1. indium phosphide, point defect Na_i, q = +1: GGA-PBEsol Na–P distance to the 4 nearest P neighbors 2.62 Å, Na–P bond-stretching stiffness for each of the 4 P atoms closest to Na 2.9 eV/Å², Na–In distance to the 6 nearest In neighbors 3.06 Å, Na–In bond-stretching stiffness for each of the 6 In atoms closest to Na 1.4 eV/Å²